Simulation summary

Within PBEsol, the band of the antisymmetric B-H stretch of BH2 bonded to Ge and Si (one mode per cell) at the reacting site after the step B2H6(g) → BH3* + BH3(g) (at the two atoms of one dimer (bare Si and bare Ge)) on otherwise H-passivated Si(001)-(2×1) surface (2.4 nm² cell) (remark: not checked against measurements; the product may have lower forms) is found to have an I_IR per cell (E ⊥ surface) of 0.0 km/mol.
Within PBEsol, the band of the symmetric Si-C stretch of CH3 bonded to Si (mixed with the rock of CH3 bonded to Si; motion of the slab's own bonds; one mode per cell) on amorphous SiO2 with 4.1 Si-CH3 per nm² (1.5 nm² cell) (remark: not checked against measurements; one small patch, and a learned potential made the glass; less sure, as it couples to atoms that were held; rough, from few k-points) is found to have an absolute IR intensity A per cell (E ∥ surface, both directions summed) of 13 km/mol.
The band of the Si-N stretch of NH2 bonded to Si (mixed with the motion of the slab's own bonds; one mode per cell) at the reacting site before the step N-H* + Si(nPr)Cl3 → N-Si(nPr)Cl2* + HCl on (0001) surface of β-Si3N4 bearing 6.0 NH2 and 6.0 NH per square nanometer (1.5 nm² cell) was studied in PBEsol (remark: not checked against measurements; rough, from few k-points), where its absolute IR intensity A per cell (E ∥ surface, both directions summed) equals 170 km/mol.